Simulation summary

We ran hybrid DFT (HSE06) on Mg4IrPtSi2 (space group P-6m2) (remark: doubtful: it includes the strain energy of another functional's geometry) and found that its enthalpy of formation is -0.71 eV atom⁻¹.
We ran SevenNet-l3i5+D3(BJ) (machine-learned potential) on LaGaO2S (space group P4mm) and found that its enthalpy of formation is -2.36 eV atom⁻¹.
When TiReS3Se (space group P3m1) is calculated with HSE06+D3(BJ), the enthalpy of formation is -0.89 eV atom⁻¹.
When MgSb4O8 (space group P-1) is calculated with MACE-MPA-0 (machine-learned potential), the enthalpy of formation is -1.57 eV atom⁻¹.